Calculations on Fe3Mo (No. 63) with MACE-MPA-0 (machine-learned potential) yield a lowest Γ-point phonon frequency excluding acoustic modes (imaginary reported as negative) of 119.2 cm-1.

With r2SCAN, we obtain for Ta4V5 (I4/mmm) (on the lattice of Ta4Nb5) a ⟨dNN⟩ of 2.775 Å and a V-site bond length averaged over the 8 nearest neighbours of 2.826 Å.

With PBEsol, we obtain for Hg6S3SeTe2 (Cm) (on the lattice of Cd6S3SeTe2) a calculated bandgap energy of 0.00 eV.

Calculations on Mg5Cd3Se4Te4 (No. 160) with PET-OMat-S (machine-learned potential) yield a V/N of 31.5 Å^3/atom.

With r2SCAN, we obtain for In4AlP4Sb (Imm2) (at 1 GPa) a V/N of 25.8 Å^3/atom.

Calculations on PbCu2GeS2Se2 (No. 5) with PBEsol (remark: doubtful: it relaxed to a cell whose proportions differ from the given one's by over 8%) yield an electron band mass of 0.45 m_e.

Calculations on Cu2Au3 (No. 164) (under uniaxial strain of +1.2% in the [11-20] direction) with r2SCAN yield a unit cell dimension a of 4.229 Å, a cell parameter along the c axis of 5.235 Å, a density ρ of 14.54 g/cc, a ⟨dNN⟩ of 2.589 Å, a d_min(Au–first shell) of 2.588 Å and a maximum distance from Au to its first-shell neighbors of 3.098 Å.

Calculations on TlAgSr2 (No. 11) with PBEsol yield an electronic DOS in a window of about ±0.2 eV centered on the Fermi energy of 0.866 states/eV per atom, a modulus of rigidity (Hill average) of 5.61 GPa, a Hill-averaged Young's modulus of 15.63 GPa, a polycrystalline Poisson's ratio ν (Hill average) of 0.393, a longitudinal acoustic velocity (polycrystalline average) of 2.272 km s⁻¹ and a vt (polycrystal) of 0.954 km s⁻¹.

With r2SCAN, we obtain for WTiGe (No. 129) a V/N of 16.2 Å^3/atom.

Calculations on Ca2BiI (P3m1) with PBEsol yield a modulus of rigidity (Hill average) of 5.08 GPa, a Hill-averaged Young's modulus of 14.30 GPa, an elastic stiffness coefficient c11 of 40.66 GPa, an elastic stiffness coefficient c12 of 16.39 GPa and an elastic stiffness coefficient c13 of 17.96 GPa.

Calculations on Sn5Co2Y4 (No. 12) with SOGGA11 yield an electronic DOS in a window of about ±0.4 eV centered on the Fermi energy of 0.657 states/eV per atom.

With PBEsol, we obtain for FeCo2PtN (P4/mmm) a lowest Γ-point phonon frequency excluding acoustic modes (imaginary reported as negative) of 111.7 cm-1.